Calculated properties

DFT (r2SCAN) run on 4H-SiC in P63mc, Al on Si's site next to interstitial C, 4H polytype, charge -1, on the Si site with 4 C at 1.88 to 1.89 Å and the C site with 4 Si at 1.88 to 1.90 Å (remark: such values missed their lab check; the frozen core may make Si's shifts 10 to 20% too large) finished: Si 2p initial-state CLS (binding-energy scale, perfect-crystal reference) of one atom at a distance of 2.4 Å from the defect centre = -0.54 eV, Si 2p initial-state CLS (binding-energy scale, perfect-crystal reference) of one atom at a distance of 2.5 Å from the defect centre = -0.75 eV, Si 2p initial-state CLS (binding-energy scale, perfect-crystal reference) of one atom at a distance of 2.9 Å from the defect centre = -0.73 eV, Si 2p initial-state CLS (binding-energy scale, perfect-crystal reference) of one atom at a distance of 3.6 Å from the defect centre = -0.32 eV, Si 2p initial-state CLS (binding-energy scale, perfect-crystal reference) of one atom at a distance of 3.7 Å from the defect centre = -0.44 eV, Si 2p initial-state CLS (binding-energy scale, perfect-crystal reference) of one atom at a distance of 3.9 Å from the defect centre = -0.43 eV
DFT (r2SCAN) run on hafnon (HfSiO4), vacancy-H pair (V_O–H_i), in the q = -1 charge state (remark: such values missed their lab check; the frozen core may make Si's shifts 10 to 20% too large) finished: Si 2p initial-state CLS (binding-energy scale, perfect-crystal reference) of one atom at a distance of 1.8 Å from the defect centre = -1.10 eV, Si 2p initial-state CLS (binding-energy scale, perfect-crystal reference) of one atom at a distance of 3.1 Å from the defect centre = -0.23 eV
DFT (r2SCAN) run on beta-Si3N4 in P6_3/m, hexagonal, Ir interstitial defect, in the q = -3 charge state (remark: such values missed their lab check; the frozen core may make Si's shifts 10 to 20% too large) finished: Si 2p initial-state CLS (binding-energy scale, perfect-crystal reference) of one atom at a distance of 2.3 Å from the defect centre = -2.12 eV, Si 2p BE(defective) − BE(pristine), initial state only, 2-atom mean for the lower-valued of 2 kinds of site at 2.4 Å from the defect centre = -1.67 eV, Si 2p BE(defective) − BE(pristine), initial state only, single atom, higher-valued of 2 kinds of site at 2.4 Å from the defect centre = -1.57 eV, Si 2p initial-state CLS (binding-energy scale, perfect-crystal reference) of one atom at a distance of 3.2 Å from the defect centre = -0.83 eV, Si 2p initial-state CLS (binding-energy scale, perfect-crystal reference) of one atom at a distance of 3.3 Å from the defect centre = -1.12 eV